{"formula": "LaPTe", "case": "(010)-oriented film, ~8 Å thick, indexed on the ordered crystal's axes, outermost Te replaced by S", "xc": "r2SCAN", "ionization energy [eV]": 4.08}
{"formula": "orthorhombic perovskite yttrium scandate(001) slab", "case": "t_film = 8.1 Å", "xc": "TM", "ionization energy [eV]": 5.86}